Calculated properties

C2/m NbSb2(001) on R-3c Ga2O3(01-12)
functional: r2SCAN+rVV10
minimum interfacial distance: 2.03 Å
interfacial dipole energy: -0.113 eV

face-centered cubic Pb (110)/cubic CoO (100) stack
functional: r2SCAN+rVV10
minimum interfacial distance: 2.85 Å
interfacial dipole energy: 0.197 eV